Calculated properties

Task: estimate the LAK on r2SCAN geometries result for an O atom (bonded to 1 In, 1 Ga and 2 Zn at 1.97 to 2.16 Å) in amorphous InGaZnO4 (a-InGaZnO4) (sample 2, generated by quenching, no defect introduced) (remark: such values missed their lab check; a learned potential made the glass).
Answer: nuclear quadrupole coupling constant C_Q of ¹⁷O 2.52 MHz